Calculated properties

Compound & Space group & Case & Functional & Result \\
\hline
rock-salt lanthanum arsenide & Fm$\bar{3}$m & -3.6% biaxial strain parallel to (001) & GGA-PBE & E$_{strain}$ 46.02 meV atom⁻¹; average in-plane stress (tensile positive) -7.535 GPa \\
Ge$_2$SiN$_4$ & Cc & +1.5% biaxial strain parallel to (001) & PET-OMAD-S (machine-learned potential) & E$_{strain}$ 6.411 meV atom⁻¹; average in-plane stress (tensile positive) 6.174 GPa \\
h-boron nitride & - & +3% biaxial strain in (0001), no Poisson relaxation & r2SCAN+rVV10 & E$_{strain}$ 51.54 meV atom⁻¹; average in-plane stress (tensile positive) 29.45 GPa \\
cinnabar-type cadmium telluride & - & +1.5% biaxial strain in (0001), no Poisson relaxation & PBE+D3(BJ) & E$_{strain}$ 7.075 meV atom⁻¹; average in-plane stress (tensile positive) 0.014 GPa \\
Ga$_3$As$_2$Sb & P3m1 & +4.5% shear deformation between [11$\bar{2}$0] and [1$\bar{1}$00] & MS2 & E$_{strain}$ 5.951 meV atom⁻¹; shear stress σ$_s$ 1.799 GPa \\
MoWS$_4$ & - & nanosheet, +2% uniaxial strain along the shortest lattice vector & MACE-MPA-0 (machine-learned potential) & E$_{strain}$ 5.086 meV atom⁻¹; 2D uniaxial stress σ (positive in tension) 2.701 N/m \\
CoCuIn & P3m1 & +1% biaxial strain in the (0001) plane & MACE-MPA-0 (machine-learned potential) & E$_{strain}$ 2.313 meV atom⁻¹; average in-plane stress (tensile positive) 2.528 GPa \\
ZrHf$_3$O$_8$ & P1 & +4.5% shear deformation between [010] and [001] & SevenNet-l3i5 (machine-learned potential) & E$_{strain}$ 6.329 meV atom⁻¹; shear stress σ$_s$ 3.771 GPa \\